DFT results

Task: estimate the LDA result for intermetallic W4AlGa (space group No. 65) (remark: doubtful: it includes the strain energy of another functional's geometry).
Answer: energy of mixing from W2Al and W2Ga in the I4/mmm structure 2.662 meV/atom